Computed values

At the B3LYP level, Sc$_2$InN$_3$ (#139) shows a theoretical VBM–CBM gap of 2.04 eV.
According to N12, InAl5PAs5 (Pmm2) (at 4 GPa) has a theoretical VBM–CBM gap of 1.27 eV.
At the BEEF-vdW level, SrCu$_2$O$_3$ (#59) (-0.5% uniaxial strain along [001]) shows a theoretical VBM–CBM gap of 0.00 eV.
At the HSE06+D3 level, GeIBr$_2$ (#12) (at 6 GPa) shows a theoretical VBM–CBM gap of 2.77 eV.
At the r2SCAN level, ReAlGe (#129) shows a theoretical VBM–CBM gap of 0.40 eV.
According to rev-vdW-DF2, RbKLiAs (#11) has a theoretical VBM–CBM gap of 0.63 eV.
At the HSE06 level, ordered MgSe$_{0.5}$Te$_{0.5}$ (#166) shows a theoretical VBM–CBM gap of 1.14 eV.
According to HSE06, ZrV$_2$C$_2$ (#166) (on the lattice of TaV2C2) has a theoretical VBM–CBM gap of 0.00 eV.
According to HSE06, CdZn$_2$S$_3$ (#9) has a theoretical VBM–CBM gap of 2.77 eV.
According to LDA, ordered Cs$_{0.5}$Rb$_{1.5}$NiO$_2$ (#38) has a theoretical VBM–CBM gap of 0.75 eV.
According to HSE06, MgAl$_2$O$_4$ spinel (#227) (-0.8% uniaxial strain along [110]) has a theoretical VBM–CBM gap of 7.22 eV.
According to AM05, LaNi$_2$PC (#63) (on the lattice of LaNi2PN) has a theoretical VBM–CBM gap of 0.00 eV.
According to SCAN+rVV10, wurtzite CdO (remark: doubtful: the gap is so narrow that the bands may be crossed or inverted) has a theoretical VBM–CBM gap of 0.05 eV. As measured, CdO (Fm-3m) has an optical gap of 2.5 eV.
According to r2SCAN0+SOC, SrPtWO6 (P312) has a theoretical VBM–CBM gap of 4.21 eV.
At the HSE06 level, InGaAlBN$_4$ (#82) shows a theoretical VBM–CBM gap of 3.14 eV.
According to HSE03, TiCuAl$_6$ (#225) has a theoretical VBM–CBM gap of 0.00 eV.
According to WC, MoIr3 (P63/mmc) (+2.4% biaxial strain in the (11-20) plane) has a theoretical VBM–CBM gap of 0.00 eV.
According to HSE06, YGaF6 (Fm-3m) (-2% biaxial strain in the (001) plane) has a theoretical VBM–CBM gap of 9.19 eV.
According to PBEsol, Ag$_2$CdTiTe$_4$ (#121) has a theoretical VBM–CBM gap of 0.22 eV.
At the HSE06 level, Fe4Ir (I4/m) (+3% uniaxial strain along [110], other dimensions held) shows a theoretical VBM–CBM gap of 0.00 eV.
According to r2SCAN, Cu2CdSiO4 (C2/m) has a theoretical VBM–CBM gap of 0.97 eV.
At the r2SCAN level, KBaSb (#194) shows a theoretical VBM–CBM gap of 0.69 eV.
According to CAM-B3LYP, HfZr2SiO8 (I-42m) (at 10 GPa) has a theoretical VBM–CBM gap of 9.15 eV.
According to HSE06, AuPt$_2$ (#12) has a theoretical VBM–CBM gap of 0.00 eV.
At the BLYP level, BaAuZnIn (R3m) shows a theoretical VBM–CBM gap of 0.00 eV.
According to HSE06, ordered LiCl$_{0.5}$I$_{0.5}$ (#122) (+3% biaxial strain in the (001) plane) has a theoretical VBM–CBM gap of 5.42 eV.
At the HSE06 level, AgCdHgGaTe$_4$ (#82) shows a theoretical VBM–CBM gap of 0.95 eV.
At the PBE0 level, Y$_3$Sc$_2$In$_2$N$_7$ (#166) shows a theoretical VBM–CBM gap of 2.41 eV.
According to r2SCAN+D3(BJ), GeS$_2$ (#72) (on the lattice of SiS2) has a theoretical VBM–CBM gap of 2.06 eV. In experiments on unstrained GeS2 (phase not stated), the band gap is 3.4 eV.
At the HSE06 level, CsSbS2 (R-3m) shows a theoretical VBM–CBM gap of 1.30 eV.
According to HSE06, InGaSSe2 (Cc) has a theoretical VBM–CBM gap of 2.09 eV.
At the r2SCAN level, Au$_4$InSn$_3$ (#25) shows a theoretical VBM–CBM gap of 0.00 eV.